amorphous InGaZnO4 (cooled at 270 K/ps), Zn atom (neighbours O at 1.95, 2.04 and 2.05 Å; H at 1.61 Å; nearest metal Zn at 2.75 Å; 1.61 Å from the defect) at an O vacancy holding two H (charge 0; as two H on metals; the missing O was bonded to 3 Zn; nearest metals Zn at 1.6 Å, Zn at 2.1 Å, Zn at 2.3 Å, Zn at 3.1 Å and In at 3.7 Å) by DFT-r2SCAN (remark: such values missed their lab check; a learned potential made the glass; the sign means little, as η is near 1) => C_Q(⁶⁷Zn) 13.4 MHz, EFG tensor asymmetry 0.96
Si(CH3)3 on Ir(111) by rev-vdW-DF2 => Bader net charge Q_ads 0.47 e, ΔΦ upon adsorption (1 adsorbate per 1.03 nm²) -0.49 eV, highest-frequency harmonic mode of the adsorbate 2986 cm^-1
monoclinic HfO2 (space group P21/c), N on O's site next to interstitial H, on the O site with 3 Hf neighbours at a mean 2.08 Å, net spin 0 μB at charge +2 and 1 μB at charge +1 by HISS (remark: a lower electronic state was found; one charge is never the lowest (negative U); the carrier changes its orbital on the way; one vibration describes it poorly; from an extrapolated curve; such barriers missed their lab check, and real ones can be far lower) => Eb,n (classical, CC diagram, q = +2 before capture) 0.01 eV
rhombohedral diantimony tritelluride (space group R-3m), Si(i) by r²SCAN+rVV10 with HSE06 band edges + a hydrogenic model with r²SCAN's band mass (remark: an unsure finite-size correction; a lower state may be missing; spin-orbit coupling matters here, and is left out; this method missed its lab check) => (2+/1+) charge transition level above the VBM 0.43 eV, (2+/1+) charge transition level below the CBM 0.00 eV, (1+/0) charge transition level above the VBM 0.43 eV, (1+/0) charge transition level below the CBM 0.00 eV